ωB97X-D3(BJ) run on gaseous BiO⁺, singlet, cation of: bismuth monoxide finished: internuclear separation R(Bi–O) = 1.829 Å